{"formula": "GaAlBP3", "sg": "P1", "xc": "r2SCAN meta-GGA", "shear modulus (Hill average) [GPa]": 73.37, "Young's modulus (Hill average) [GPa]": 179.1, "Poisson's ratio (Hill average)": 0.220, "longitudinal speed of sound in a polycrystal [km/s]": 7.957, "transverse speed of sound in a polycrystal [km/s]": 4.766, "elastic Debye temperature [K]": 608.5}
{"formula": "Cd4Hg3ZnS8", "sg": "Pm", "xc": "DFT (PBEsol)", "shear modulus (Hill average) [GPa]": 18.31, "Young's modulus (Hill average) [GPa]": 50.05, "Poisson's ratio (Hill average)": 0.367}
{"formula": "Zr₆CN₂", "sg": "P3̄1m, no. 162", "xc": "MACE-MPA-0 (machine-learned potential)", "remark": "doubtful: the cell is unstable against strain in DFT", "shear modulus (Hill average) [GPa]": 66.33, "Young's modulus (Hill average) [GPa]": 170.3, "elastic constant C11 [GPa]": 264.9, "elastic constant C12 [GPa]": 67.23, "elastic constant C13 [GPa]": 72.10, "elastic constant C33 [GPa]": 232.2}
{"formula": "LaY₂Lu₃N₆", "sg": "C2/m, no. 12", "xc": "PET-MAD-S 1.6 (machine-learned potential)", "shear modulus (Hill average) [GPa]": 121.5, "Young's modulus (Hill average) [GPa]": 286.4, "highest zone-centre vibration of the computed cell [cm⁻¹]": 572.9, "Poisson's ratio (Hill average)": 0.179, "longitudinal speed of sound in a polycrystal [km/s]": 5.932, "transverse speed of sound in a polycrystal [km/s]": 3.710}
{"formula": "Zr₂Ti₂N₃", "sg": "C2/m, no. 12", "xc": "MACE-MPA-0 (machine-learned potential)", "shear modulus (Hill average) [GPa]": 110.6, "Young's modulus (Hill average) [GPa]": 282.2, "Poisson's ratio (Hill average)": 0.276, "longitudinal speed of sound in a polycrystal [km/s]": 7.673, "transverse speed of sound in a polycrystal [km/s]": 4.266, "elastic Debye temperature [K]": 609.5}
{"formula": "Sc₆Cd₅Si", "sg": "Cmmm, no. 65", "xc": "MACE-MPA-0 (machine-learned potential)", "shear modulus (Hill average) [GPa]": 28.10, "Young's modulus (Hill average) [GPa]": 73.56, "highest zone-centre vibration of the computed cell [cm⁻¹]": 260.3, "Poisson's ratio (Hill average)": 0.309, "longitudinal speed of sound in a polycrystal [km/s]": 4.282, "transverse speed of sound in a polycrystal [km/s]": 2.252}
{"formula": "Cr₁₂Ir₃Rh", "sg": "Fm3̄, no. 202", "xc": "SevenNet-l3i5 (machine-learned potential)", "shear modulus (Hill average) [GPa]": 61.02, "Young's modulus (Hill average) [GPa]": 170.1, "highest zone-centre vibration of the computed cell [cm⁻¹]": 282.1, "energy of mixing from Cr3Ir and Cr3Rh in the Pm-3n structure [meV/atom]": -2.012, "Poisson's ratio (Hill average)": 0.393, "longitudinal speed of sound in a polycrystal [km/s]": 5.673}
{"formula": "Ca2LaYAg2Te6", "sg": "C2/m", "xc": "MACE-MPA-0 (machine-learned potential)", "shear modulus (Hill average) [GPa]": 15.17, "Young's modulus (Hill average) [GPa]": 39.61, "highest zone-centre vibration of the computed cell [cm⁻¹]": 150.4, "energy of mixing from CaLaAgTe3 and CaYAgTe3 in the Cmcm structure [meV/atom]": 1.073, "Poisson's ratio (Hill average)": 0.306, "longitudinal speed of sound in a polycrystal [km/s]": 3.064}
{"formula": "LaNiRuGe₂", "sg": "I4̄m2, no. 119", "xc": "SevenNet-l3i5 (machine-learned potential)", "shear modulus (Hill average) [GPa]": 32.83, "Young's modulus (Hill average) [GPa]": 89.21, "elastic constant C11 [GPa]": 156.2, "elastic constant C12 [GPa]": 78.14, "elastic constant C13 [GPa]": 89.18, "elastic constant C33 [GPa]": 126.0}
{"formula": "CdZn2Se2Te", "sg": "P3m1", "xc": "PET-OMAD-S+D3(BJ) (machine-learned potential)", "shear modulus (Hill average) [GPa]": 20.07, "Young's modulus (Hill average) [GPa]": 53.99, "elastic constant C11 [GPa]": 89.20, "elastic constant C12 [GPa]": 42.96, "elastic constant C13 [GPa]": 39.08, "elastic constant C33 [GPa]": 102.0}
{"formula": "MoCuAl₄", "sg": "P4/mmm, no. 123", "xc": "PET-OMAD-S (machine-learned potential)", "shear modulus (Hill average) [GPa]": 23.12, "Young's modulus (Hill average) [GPa]": 64.53, "elastic constant C11 [GPa]": 109.6, "elastic constant C12 [GPa]": 107.7, "elastic constant C13 [GPa]": 86.51, "elastic constant C33 [GPa]": 146.8}
{"formula": "Cu₅Ag₄", "sg": "I4/mmm, no. 139", "xc": "MACE-MPA-0 (machine-learned potential)", "shear modulus (Hill average) [GPa]": 34.69, "Young's modulus (Hill average) [GPa]": 93.64, "elastic constant C11 [GPa]": 163.8, "elastic constant C12 [GPa]": 57.84, "elastic constant C13 [GPa]": 90.23, "elastic constant C33 [GPa]": 130.8}
{"formula": "antiperovskite Sr₃SnO", "xc": "MACE-MPA-0 (machine-learned potential)", "shear modulus (Hill average) [GPa]": 36.87, "Young's modulus (Hill average) [GPa]": 87.45, "elastic constant C11 [GPa]": 87.52, "elastic constant C12 [GPa]": 25.88, "elastic constant C44 [GPa]": 41.56, "Poisson's ratio (Hill average)": 0.186}
{"formula": "HfAuAl", "sg": "P6̄m2, no. 187", "xc": "PET-OMat-S (machine-learned potential)", "shear modulus (Hill average) [GPa]": 65.24, "Young's modulus (Hill average) [GPa]": 167.2, "elastic constant C11 [GPa]": 240.0, "elastic constant C12 [GPa]": 96.21, "elastic constant C13 [GPa]": 80.41, "elastic constant C33 [GPa]": 171.9}
{"formula": "Ti2Co2Cu", "sg": "P4/mbm", "xc": "PET-OMat-S (machine-learned potential)", "shear modulus (Hill average) [GPa]": 52.54, "Young's modulus (Hill average) [GPa]": 141.5, "elastic constant C11 [GPa]": 206.4, "elastic constant C12 [GPa]": 128.0, "elastic constant C13 [GPa]": 122.7, "elastic constant C33 [GPa]": 221.6}
{"formula": "CrPS3Te", "sg": "C2/m", "xc": "rVV10", "shear modulus (Hill average) [GPa]": 16.14, "Young's modulus (Hill average) [GPa]": 40.78, "largest spin moment on one atom [μB]": 2.729, "Poisson's ratio (Hill average)": 0.264}
{"formula": "CrMo₂Co₅", "sg": "Cmmm, no. 65", "xc": "PET-OMat-S (machine-learned potential)", "shear modulus (Hill average) [GPa]": 111.5, "Young's modulus (Hill average) [GPa]": 287.1, "Poisson's ratio (Hill average)": 0.288, "longitudinal speed of sound in a polycrystal [km/s]": 6.265, "transverse speed of sound in a polycrystal [km/s]": 3.417, "elastic Debye temperature [K]": 499.6}
{"formula": "Ca₂La₃Ir₂", "sg": "C2/m, no. 12", "xc": "SevenNet-0 (machine-learned potential)", "shear modulus (Hill average) [GPa]": 12.30, "Young's modulus (Hill average) [GPa]": 33.13, "Poisson's ratio (Hill average)": 0.347, "longitudinal speed of sound in a polycrystal [km/s]": 2.767, "transverse speed of sound in a polycrystal [km/s]": 1.339, "elastic Debye temperature [K]": 143.4}
{"formula": "ordered Cs₀.₅K₀.₅CdSb", "sg": "P3̄m1, no. 164", "xc": "PET-MAD-S 1.6 (machine-learned potential)", "shear modulus (Hill average) [GPa]": 16.59, "Young's modulus (Hill average) [GPa]": 39.98, "elastic constant C11 [GPa]": 69.42, "elastic constant C12 [GPa]": 19.11, "elastic constant C13 [GPa]": 8.44, "elastic constant C33 [GPa]": 23.63}
{"formula": "Ca₂Zn₃", "sg": "Immm, no. 71", "xc": "PET-MAD-S 1.6 (machine-learned potential)", "shear modulus (Hill average) [GPa]": 22.66, "Young's modulus (Hill average) [GPa]": 57.55, "Poisson's ratio (Hill average)": 0.270}
{"formula": "TiPd₈", "sg": "I4/mmm, no. 139", "xc": "MACE-MPA-0 (machine-learned potential)", "shear modulus (Hill average) [GPa]": 58.08, "Young's modulus (Hill average) [GPa]": 155.8, "elastic constant C11 [GPa]": 255.9, "elastic constant C12 [GPa]": 91.53, "elastic constant C13 [GPa]": 144.0, "elastic constant C33 [GPa]": 200.2}
{"formula": "ordered Cs₀.₅Rb₀.₅S", "sg": "Imm2, no. 44", "xc": "DFT (PBEsol)", "shear modulus (Hill average) [GPa]": 4.66, "Young's modulus (Hill average) [GPa]": 12.63, "Poisson's ratio (Hill average)": 0.356}
{"formula": "PtNi₄Cu₄", "sg": "I4/mmm, no. 139", "xc": "MACE-MPA-0 (machine-learned potential)", "shear modulus (Hill average) [GPa]": 67.59, "Young's modulus (Hill average) [GPa]": 178.8, "elastic constant C11 [GPa]": 287.6, "elastic constant C12 [GPa]": 77.93, "elastic constant C13 [GPa]": 144.2, "elastic constant C33 [GPa]": 204.7}
{"formula": "GeSi₃C", "sg": "R3̄m, no. 166", "xc": "PET-OMat-S (machine-learned potential)", "shear modulus (Hill average) [GPa]": 60.12, "Young's modulus (Hill average) [GPa]": 146.8, "elastic constant C11 [GPa]": 156.6, "elastic constant C12 [GPa]": 32.94, "elastic constant C13 [GPa]": 49.58, "elastic constant C33 [GPa]": 227.8}